{"formula": "monoclinic ThSe2Cl2", "sg": "C2/m, No. 12", "case": "ε_biax = +1.5% in the (001) plane", "xc": "MACE-MPA-0+D3(BJ) (machine-learned potential)", "remark": "without LO-TO splitting", "highest Γ-point phonon frequency [cm⁻¹]": 242}
{"formula": "tetragonal BeAu2SiTe4", "sg": "I-4, No. 82", "xc": "PET-OMat-S (machine-learned potential)", "elastic constant C44 [GPa]": 28.89, "Poisson's ratio (Voigt–Reuss–Hill average)": 0.325, "longitudinal sound speed in the polycrystalline material [km s⁻¹]": 3.367, "vt (polycrystal) [km s⁻¹]": 1.716, "Debye temperature (elastic) [K]": 188.3}
{"formula": "rhombohedral Al2PSb", "sg": "R3m, No. 160", "case": "+0.75% uniaxial deformation along [0001]", "xc": "DFT (PBEsol)", "remark": "without LO-TO splitting", "highest Γ-point phonon frequency [cm⁻¹]": 423}
{"formula": "monoclinic Cs4HFBr2", "sg": "P2/m, No. 10", "xc": "DFT (PBEsol)", "remark": "doubtful", "harmonic mean of the directional hole effective masses [mₑ]": 1.817}
{"formula": "hexagonal Hf2GaN", "sg": "P6_3/mmc, No. 194", "xc": "DFT (r2SCAN)", "lowest q = 0 optical phonon frequency ν_opt (minus sign if imaginary) [cm⁻¹]": 58.53}
{"formula": "monoclinic Ge8SnSi", "sg": "Cm, No. 8", "xc": "SOGGA", "mean density of states in a window of roughly ±0.4 eV centred on EF [states/eV per atom]": 0.056}
{"formula": "beta-Ti3Au", "measured": "band gap = 0 eV (A15, a metal, no gap)", "xc": "HISS+SOC", "calculated E_gap [eV]": 0.00}
{"formula": "orthorhombic La2Ni2AsSb", "sg": "Amm2, No. 38", "xc": "hybrid DFT (HSE06)", "mean density of states in a window of roughly ±0.4 eV centred on EF [states/eV per atom]": 0.348}